Calculated properties

formula & space group & system & method & remark & hole effective mass (harmonic mean over directions) [m₀] \\
\hline
S4SeSn3Te & - & 2D form & rSCAN & doubtful & 0.587 \\
CH$_{4}$N$_{2}$S (thiourea) & P2$_{1}$2$_{1}$2 & P = 0.5 GPa & r2SCAN+D3(BJ) & doubtful & 1.718 \\